We ran r2SCAN meta-GGA on a Zn atom (bonded to 4 O; 3.26 Å from the defect) at an O vacancy (charge 0; the missing O was bonded to 2 In, 1 Ga and 1 Zn; nearest metals Ga at 1.5 Å, Zn at 1.8 Å, In at 2.0 Å, In at 2.5 Å and Zn at 3.3 Å) in non-crystalline InGaZnO4 formed by cooling at 3 kelvin per picosecond (remark: such values missed their lab check; a learned potential made the glass) and found that its ⁶⁷Zn quadrupole coupling C_Q (eQV_zz/h) is 14.3 MHz and its quadrupole asymmetry parameter η is 0.32.